Simulation summary

Formula  Case  Functional  Remark  Result
reaction of the F⁻ anion with the silicon nitride model compound Si(NH2)2(OH)-NHSiH3 to break the Si–N bond under aqueous conditions  3 additional explicit water molecules, 1 M etchant, associative mechanism  DLPNO-CCSD(T)/CBS//B3LYP-D4 plus ωB97M-V/SMD solvation  this method missed its lab check  ΔGRC relative to isolated reactants (T = 25 °C) 32.5 kJ/mol; ΔG of TS1 for Si-F bond formation at 25 °C with respect to the separate reactants 56.2 kJ/mol; relative free energy ΔG of the adduct IM1 at 25 °C (separated reactants taken as zero) 37.7 kJ/mol; Gibbs free energy change from the isolated reactants to the second transition state (hydrogen transfer) at 25 °C 75.2 kJ/mol; Gibbs free energy change from the separated reactants to the second intermediate, an adduct, at 25 °C 67.3 kJ/mol; G(TS3, Si-N breaking + H transfer) − G(separated reactants) at 25 °C 73.2 kJ/mol
the aqueous cleavage of the Si-N bond of Si(OH)2F-NHSiH3 (a cluster model of silicon nitride) by HF with H3O⁺  3 further explicit waters, etchant at 1 mol/L, its parts already together, associative path  ωB97M-V/SMD//B3LYP-D4  this method missed its lab check  ΔGRC relative to isolated reactants (T = 25 °C) 33.1 kJ/mol; relative Gibbs energy of TS1 (Si-F bond forming and H transfer, 25 °C, separated reactants taken as zero) 37.6 kJ/mol; ΔG of the adduct intermediate with respect to the separate reactants at 25 °C -27.4 kJ/mol; G_rel(TS2) at 25 °C (Si–N bond rupture, isolated reactants = 0) -6.7 kJ/mol; ΔG of the product complex vs. separated reactants (25 °C) -63.7 kJ/mol
aqueous Si–Si hydrolysis of the silicon model cluster Si(SiH3)2(OH)–SiH3  in neat water with 6 additional explicit waters, associative route  LC-ωPBE-D3(BJ)/SMD//B3LYP-D4  this method missed its lab check  ΔGRC relative to isolated reactants (T = 25 °C) 15.6 kJ/mol; G(TS1) − ΣG(isolated reactants) at 25 °C (Si–O bond formation and 2 H transfers) 102.6 kJ/mol; relative free energy ΔG of the adduct IM1 at 25 °C (separated reactants taken as zero) 95.0 kJ/mol; G_rel(TS2) for Si-Si scission and H transfer (T = 25 °C, isolated reactants = 0) 104.3 kJ/mol; relative free energy of the bond-cleaved second intermediate bearing a new group on its center (25 °C, sum of isolated reactants set to zero) 97.5 kJ/mol; ΔG of the product complex vs. separated reactants (25 °C) -62.0 kJ/mol
aqueous cleavage of the Si-Cl bond of Si(OSiH3)2(OH)-Cl (a cluster model of SiO2 with leftover Cl) by HF  3 additional explicit water molecules, 1 M etchant, associative mechanism  r2SCAN-D4/SMD//B3LYP-D4  this method missed its lab check  ΔGRC relative to isolated reactants (T = 25 °C) 17.8 kJ/mol; G(TS1) − ΣG(isolated reactants) at 25 °C (Si–F bond formation and 2 H transfers) 40.5 kJ/mol; ΔG of the adduct intermediate with respect to the separate reactants at 25 °C 20.3 kJ/mol; ΔG of the product complex vs. separated reactants (25 °C) -31.0 kJ/mol
the aqueous cleavage of the Si-N bond of Si(NH2)3-NHSi(CH3)3 (a cluster model of SiCN) by acid hydrolysis with H3O⁺  3 further explicit waters, etchant at 1 mol/L, associative path  PBE0-D3(BJ)/SMD//B3LYP-D4  this method missed its lab check  ΔGRC relative to isolated reactants (T = 25 °C) -36.7 kJ/mol; ΔG of TS1 for Si-O bond formation at 25 °C with respect to the separate reactants -14.8 kJ/mol; relative free energy ΔG of the adduct IM1 at 25 °C (separated reactants taken as zero) -20.2 kJ/mol; Gibbs free energy change from the isolated reactants to the second transition state (hydrogen transfer) at 25 °C -7.8 kJ/mol; Gibbs free energy change from the separated reactants to the second intermediate, an adduct, at 25 °C -10.5 kJ/mol; Gibbs free energy change at 25 °C from the separated reactants to the third transition state (2 H transfers) -12.4 kJ/mol
reaction of OH⁻(aq) with the low-k SiOCH model cluster Si(OSiH3)2(CH3)-OSiH3 that cleaves the Si–O bond  3 additional explicit water molecules, 1 M etchant, associative mechanism  ωB97M-V/C-PCM//B3LYP-D4  this method missed its lab check  ΔGRC relative to isolated reactants (T = 25 °C) 47.2 kJ/mol; ΔG of TS1 for Si-O bond formation at 25 °C with respect to the separate reactants 54.4 kJ/mol; ΔG of the adduct intermediate with respect to the separate reactants at 25 °C 20.9 kJ/mol; G_rel(TS2) at 25 °C (Si–O bond rupture, isolated reactants = 0) 36.2 kJ/mol; ΔG of the product complex vs. separated reactants (25 °C) -4.5 kJ/mol
reaction in water in which HF and H3O⁺ jointly split the Sn–N bond of a Sn(OH)3-NHSn(OH)3 cluster mimicking an oxidized tin nitride surface  3 additional explicit water molecules, 1 M preassociated etchant, incoming ligand binds to the metal first  r2SCAN-D4/SMD//B3LYP-D4  this method missed its lab check; includes the metal's uptake of water; the metal may hold too few waters; forms with a further bridge, which can be much lower, were left out  ΔGRC relative to isolated reactants (T = 25 °C) -121.5 kJ/mol; ΔG of TS1 for Sn-F bond formation at 25 °C with respect to the separate reactants -106.9 kJ/mol; intermediate free energy referenced to the free reactants (bond not yet broken, entering group other than water bonded to the metal, 25 °C) -177.1 kJ/mol; G_rel(TS2) at 25 °C (Sn–N bond rupture, isolated reactants = 0) -94.5 kJ/mol; ΔG of the product complex vs. separated reactants (25 °C) -177.8 kJ/mol
the aqueous cleavage of the Si-O bond of Si(OH)3-OAs(OH)2 (a cluster model of arsenic-doped oxide) by F⁻  3 further explicit waters, etchant at 1 mol/L, associative path  PBE0-D3(BJ)/SMD//B3LYP-D4  this method missed its lab check  ΔGRC relative to isolated reactants (T = 25 °C) 2.9 kJ/mol; ΔG of TS1 for Si-F bond formation at 25 °C with respect to the separate reactants 44.4 kJ/mol; ΔG of the adduct intermediate with respect to the separate reactants at 25 °C 27.1 kJ/mol; G_rel(TS2) at 25 °C (Si–O bond rupture, isolated reactants = 0) 42.0 kJ/mol; ΔG of the product complex vs. separated reactants (25 °C) 16.1 kJ/mol
aqueous cleavage of the Si-H bond of SiH-H on an edge of a ten-atom cage cut from silicon and capped with H, as on a (100) face (a cluster model of silicon) by water  3 additional explicit water molecules, pure water, direct pathway without an adduct  ωB97M-V/SMD//B3LYP-D4  this method missed its lab check  ΔGRC relative to isolated reactants (T = 25 °C) 20.6 kJ/mol; G(TS) − ΣG(isolated reactants) at 25 °C for Si–O formation and Si–H scission with transfer of 4 H 134.1 kJ/mol; ΔG of the product complex vs. separated reactants (25 °C) -32.7 kJ/mol
aqueous oxidation of the Si-Si bond of Si(BH3⁻)(SiH3)(OH)-SiH3 (a cluster model of silicon with boron) by peracetic acid  one-step oxidation, [etchant] = 1 M, 3 extra explicit H2O  ωB97M-V/SMD//B3LYP-D4  this method missed its lab check  ΔGRC relative to isolated reactants (T = 25 °C) 15.1 kJ/mol; Gibbs energy of the transition state relative to the separated reactants (2 Si-O bonds form, Si-Si breaks, O-O breaks and 5 H transfers, 25 °C) 109.5 kJ/mol; ΔG of the product complex vs. separated reactants (25 °C) -510.9 kJ/mol
oxidation of the Ge–H bond in Ge(OH)3-H by HO2⁻ in water  explicit solvation by 3 extra waters, 1 molar etchant, oxidation in more than one elementary step  ωB97M-V/C-PCM//B3LYP-D4  this method missed its lab check  ΔGRC relative to isolated reactants (T = 25 °C) -11.5 kJ/mol; ΔG of TS1 for Ge-O bond formation at 25 °C with respect to the separate reactants 9.4 kJ/mol; ΔG of the adduct intermediate with respect to the separate reactants at 25 °C -16.1 kJ/mol; ΔG of the product complex vs. separated reactants (25 °C) -380.6 kJ/mol
aqueous cleavage of the Si-O bond of Si(OH)2-O in the ring Si(OH)2O(SiH2O)4 (a cluster model of SiO2) by HF with H3O⁺  associative reaction path, 1 M etchant as a preformed complex, 3 added explicit waters  ωB97M-V/C-PCM//B3LYP-D4  this method missed its lab check  ΔGRC relative to isolated reactants (T = 25 °C) 24.0 kJ/mol; relative Gibbs energy of TS1 (Si-F bond forming and H transfer, 25 °C, separated reactants taken as zero) 76.7 kJ/mol; relative free energy ΔG of the adduct IM1 at 25 °C (separated reactants taken as zero) 50.1 kJ/mol; Gibbs free energy change from the isolated reactants to the second transition state (hydrogen transfer) at 25 °C 60.8 kJ/mol; Gibbs free energy change from the separated reactants to the second intermediate, an adduct, at 25 °C 24.5 kJ/mol; Gibbs free energy change at 25 °C from the separated reactants to the third transition state (2 H transfers) 40.8 kJ/mol
OH⁻ attack on Si(OH)3-F in water leading to Si–F cleavage  3 additional explicit water molecules, 1 M etchant, associative mechanism  PBE0-D3(BJ)/SMD//B3LYP-D4  this method missed its lab check  ΔGRC relative to isolated reactants (T = 25 °C) -27.3 kJ/mol; G(TS1) − ΣG(isolated reactants) at 25 °C (Si–O bond formation and 2 H transfers) 23.6 kJ/mol; ΔG of the adduct intermediate with respect to the separate reactants at 25 °C -15.0 kJ/mol; G_rel(TS2) at 25 °C (Si–F bond rupture, isolated reactants = 0) -4.4 kJ/mol; ΔG of the product complex vs. separated reactants (25 °C) -43.4 kJ/mol
NH3-mediated In–O bond hydrolysis in In(OH)2(H2O)–OIn(OH)2(H2O) (In2O3 cluster model) in water  hydrolysis reaction, 3 additional explicit waters, etchant concentration 1 mol/L  ωB97M-V/SMD//B3LYP-D4  this method missed its lab check; includes the metal's uptake of water; the metal may hold too few waters; forms with a further bridge, which can be much lower, were left out  ΔGRC relative to isolated reactants (T = 25 °C) -42.8 kJ/mol; relative Gibbs free energy of the In–O cleavage TS at 25 °C (separated reactants = 0) -4.9 kJ/mol; ΔG of the product complex vs. separated reactants (25 °C) -12.2 kJ/mol
water-induced Ge–H bond rupture in GeH(SiH3)F–H, a cluster model for SiGe, in aqueous solution  in neat water with 3 additional explicit waters, associative route  r2SCAN-D4/SMD//B3LYP-D4  this method missed its lab check  ΔGRC relative to isolated reactants (T = 25 °C) 17.4 kJ/mol; ΔG of the adduct intermediate with respect to the separate reactants at 25 °C 16.5 kJ/mol; Gibbs free energy of TS2 (Ge–H cleavage and 4 H transfers) relative to the separated reactants at 25 °C 110.9 kJ/mol; ΔG of the product complex vs. separated reactants (25 °C) -2.4 kJ/mol
SiF3–CH3 + HF (aqueous Si–C cleavage, low-k organosilicate cluster model)  1 further explicit water, etchant at 1 mol/L, associative path  r2SCAN-D4/SMD//B3LYP-D4  this method missed its lab check  ΔGRC relative to isolated reactants (T = 25 °C) 26.0 kJ/mol; ΔG of the adduct intermediate with respect to the separate reactants at 25 °C 45.8 kJ/mol; Gibbs energy of the second transition state relative to the separated reactants (Si-O forms, Si-C breaks and H transfer, 25 °C) 127.0 kJ/mol; ΔG of the product complex vs. separated reactants (25 °C) -62.0 kJ/mol
H3O⁺-promoted hydrolysis of the Si–N bond of the Si3N4 model cluster Si(NHSiH3)2(OH)-NHSiH3 in water  3 additional explicit water molecules, 1 M etchant, associative mechanism  ωB97M-V/C-PCM//B3LYP-D4  this method missed its lab check  ΔGRC relative to isolated reactants (T = 25 °C) 16.9 kJ/mol; ΔG of TS1 for Si-O bond formation at 25 °C with respect to the separate reactants 42.9 kJ/mol; ΔG of the adduct intermediate with respect to the separate reactants at 25 °C 34.9 kJ/mol; G_rel(TS2) at 25 °C (Si–N bond rupture, isolated reactants = 0) 37.2 kJ/mol; ΔG of the product complex vs. separated reactants (25 °C) -37.5 kJ/mol
the aqueous cleavage of the Si-C bond of Si(CH3)2(OH)-CH3 (a cluster model of a low-k organosilicate) by F⁻  3 further explicit waters, etchant at 1 mol/L, direct path with no adduct  LC-ωPBE-D3(BJ)/SMD//B3LYP-D4  this method missed its lab check  ΔGRC relative to isolated reactants (T = 25 °C) 29.7 kJ/mol; Gibbs energy of the transition state relative to the separated reactants (Si-F forms, Si-C breaks and H transfer, 25 °C) 186.8 kJ/mol; ΔG of the product complex vs. separated reactants (25 °C) -50.1 kJ/mol
the aqueous cleavage of the Si-N bond of Si(OSi(OH)3)(OH)2-NHSiH3 (a cluster model of nitride with silica on it) by HF2⁻  3 further explicit waters, etchant at 1 mol/L, associative path  LC-ωPBE-D3(BJ)/SMD//B3LYP-D4  this method missed its lab check  ΔGRC relative to isolated reactants (T = 25 °C) 12.7 kJ/mol; ΔG of TS1 for Si-F bond formation at 25 °C with respect to the separate reactants 45.6 kJ/mol; relative free energy ΔG of the adduct IM1 at 25 °C (separated reactants taken as zero) 23.0 kJ/mol; G_rel of the 2nd TS (2 H transfers, T = 25 °C, zero at isolated reactants) 43.3 kJ/mol; Gibbs free energy change from the separated reactants to the second intermediate, an adduct, at 25 °C -10.5 kJ/mol; ΔG(TS3, Si–N cleavage) vs. separated reactants at 25 °C 4.7 kJ/mol
the aqueous cleavage of the Si-N bond of Si(OPO(OH)2)(OH)2-NHSiH3 (a cluster model of nitride in phosphoric acid) by OH⁻  3 further explicit waters, etchant at 1 mol/L, associative path  ωB97M-V/C-PCM//B3LYP-D4  this method missed its lab check  ΔGRC relative to isolated reactants (T = 25 °C) -97.0 kJ/mol; relative Gibbs energy of TS1 (Si-O bond forming and H transfer, 25 °C, separated reactants taken as zero) -24.0 kJ/mol; ΔG of the adduct intermediate with respect to the separate reactants at 25 °C -89.2 kJ/mol; G_rel(TS2) at 25 °C (Si–N bond rupture, isolated reactants = 0) -79.8 kJ/mol; ΔG of the product complex vs. separated reactants (25 °C) -117.0 kJ/mol
reaction [Ga(OH)3–NH2]⁻(aq) + HF(aq) (Ga–N cleavage, cluster model of GaN in alkali)  1 M etchant, 3 more waters treated explicitly, bond from the metal to the incoming group forms first  ωB97M-V/SMD//B3LYP-D4  this method missed its lab check; includes the metal's uptake of water; the metal may hold too few waters  ΔGRC relative to isolated reactants (T = 25 °C) -59.6 kJ/mol; ΔG of TS1 for Ga-F bond formation at 25 °C with respect to the separate reactants -49.6 kJ/mol; intermediate free energy referenced to the free reactants (bond not yet broken, entering group other than water bonded to the metal, 25 °C) -78.4 kJ/mol; G_rel(TS2) at 25 °C (Ga–N bond rupture, isolated reactants = 0) -60.2 kJ/mol; ΔG of the product complex vs. separated reactants (25 °C) -63.2 kJ/mol
the aqueous cleavage of the Si-N bond of Si(NHSiH3)2(OH)-NHSiH3 (a cluster model of silicon nitride) by HF with H3O⁺  3 further explicit waters, etchant at 1 mol/L, its parts already together, associative path  PBE0-D3(BJ)/SMD//B3LYP-D4  this method missed its lab check  ΔGRC relative to isolated reactants (T = 25 °C) 5.7 kJ/mol; G(TS1) − ΣG(isolated reactants) at 25 °C (Si–F bond formation and 2 H transfers) 35.9 kJ/mol; relative free energy ΔG of the adduct IM1 at 25 °C (separated reactants taken as zero) -9.6 kJ/mol; Gibbs free energy change from the isolated reactants to the second transition state (hydrogen transfer) at 25 °C -12.4 kJ/mol; Gibbs free energy change from the separated reactants to the second intermediate, an adduct, at 25 °C -24.9 kJ/mol; ΔG(TS3, Si–N cleavage) vs. separated reactants at 25 °C -2.4 kJ/mol
the aqueous cleavage of the Si-N bond of Si(NH2)3-NHSiH3 (a cluster model of silicon nitride) by water (helped by NH4⁺)  3 further explicit waters, etchant at 1 mol/L, associative path  ωB97M-V/C-PCM//B3LYP-D4  this method missed its lab check  ΔGRC relative to isolated reactants (T = 25 °C) 19.8 kJ/mol; relative Gibbs energy of TS1 (Si-O bond forming and H transfer, 25 °C, separated reactants taken as zero) 47.6 kJ/mol; relative free energy ΔG of the adduct IM1 at 25 °C (separated reactants taken as zero) 1.3 kJ/mol; Gibbs free energy change from the isolated reactants to the second transition state (hydrogen transfer) at 25 °C 17.0 kJ/mol; Gibbs free energy change from the separated reactants to the second intermediate, an adduct, at 25 °C -15.6 kJ/mol; Gibbs free energy change for forming the third intermediate (adduct) from the isolated reactants at 25 °C -0.8 kJ/mol
aqueous cleavage of the Si-C bond of Si(OH)3-C≡CH (a cluster model of a low-k film, as made or after a plasma) by F⁻  3 additional explicit water molecules, 1 M etchant, associative mechanism  ωB97M-V/SMD//B3LYP-D4  this method missed its lab check  ΔGRC relative to isolated reactants (T = 25 °C) 9.1 kJ/mol; ΔG of TS1 for Si-F bond formation at 25 °C with respect to the separate reactants 28.1 kJ/mol; relative free energy ΔG of the adduct IM1 at 25 °C (separated reactants taken as zero) 11.8 kJ/mol; Gibbs energy of the second transition state relative to the separated reactants (Si-C breaks, 25 °C) 47.2 kJ/mol; relative free energy of the bond-cleaved second intermediate bearing a new group on its center (25 °C, sum of isolated reactants set to zero) 22.7 kJ/mol; Gibbs free energy change at 25 °C from the separated reactants to the third transition state (2 H transfers) 33.5 kJ/mol